Computed values

Q: What does Boltzmann equation in r2SCAN give for Be3SiP2Se2 (P-4m2) (temperature: 600, grain: 20)?
A: The orientation-averaged phonon thermal conductivity at 600 K from r²SCAN Boltzmann transport calculations is 29.53 W/m·K, the 600 K lattice thermal conductivity (LTC) in the lowest-κ direction from r2SCAN Boltzmann transport calculations is 18.29 W/m·K, the max/min LTC anisotropy at 600 K (DFT-r2SCAN + BTE) is 1.92, the r2SCAN BTE mode-averaged phonon linewidth normalized by frequency at 600 K is 0.67 %, the ratio of coherence conductivity κc to total lattice thermal conductivity κL at 600 K (BTE with the r2SCAN functional) is 0.47 % and the average lattice thermal conductivity at 600 K for a grain size of 20 nm (BTE, r2SCAN) is 7.86 W/m·K.